Computed values

Compound & Case & Method & Remark & In 3d XPS binding energy shift vs. the mean over In atoms in the defect-free film [eV] \\
\hline
amorphous InGaZnO4 of low density (4.75 g/cm³) & In atom (with a share of the trapped electrons; neighbours O at 2.11, 2.13 and 2.21 Å; nearest metal Zn at 2.53 Å; 1.99 Å from the defect) at an O vacancy (charge 0; the missing O was bonded to 1 In and 2 Zn; nearest metals In at 2.0 Å, Zn at 2.2 Å, Zn at 2.6 Å, Ga at 3.1 Å and Ga at 3.3 Å) & r²SCAN ΔSCF & not checked against measurements; a learned potential made the glass; includes a lasting rearrangement of the glass & -0.30 \\